Computed values

orthorhombic ZrTi₂Co₆Ge₃ [Immm, #71] by SOGGA11 → density of states within about 0.4 eV of the Fermi energy 0.592 states/eV per atom, spin polarization ratio near the Fermi energy -7.20 %, largest atomic spin magnetic moment 1.024 μ_B
monoclinic BaHfSbP [Cm, #8] by HSE06 → density of states within about 0.4 eV of the Fermi energy 0.155 states/eV per atom, enthalpy of mixing ΔH_mix from the R3̄m end members BaHfP₂ and BaHfSb₂ 37.88 meV/atom